Simulation summary

Calculations on the third transition state in the aqueous cleavage of the B-N bond of B(NH2)2-NHB(NH2)2 (a cluster model of boron nitride) by water (3 further explicit waters, in pure water, associative path; at this point: H transfer) with B3LYP-D4/C-PCM yield an interatomic distance r(B-N) for the bond to the departing group of 1.636 Å and a modulus of the imaginary frequency ωi of 988 cm^-1. Calculations on the transition state of the gas-phase ligand exchange Nb((CH3)3CN)(N(CH3)2)3 + BCl3 → Nb((CH3)3CN)(N(CH3)2)2Cl + BCl2N(CH3)2 (2-step reaction in the singlet state, step 2) with ωB97X-D3(BJ) yield a d(B–N) for the bond formed by the reaction of 1.45 Å and a Mayer bond order of the B–N bond formed in the reaction of 1.12. With B3LYP-D4/C-PCM, we obtain for the second intermediate in the aqueous cleavage of the B-N bond of B(NH2)2-NHB(NH2)2 (a cluster model of boron nitride) by acid hydrolysis with H3O⁺ (3 further explicit waters, etchant at 1 mol/L, associative path; at this point: adduct) an interatomic distance r(B-N) for the bond to the departing group of 1.526 Å, a B–O bond distance (new bond) of 1.456 Å and an angle between the newly formed bond and the leaving-group bond of 113 degrees.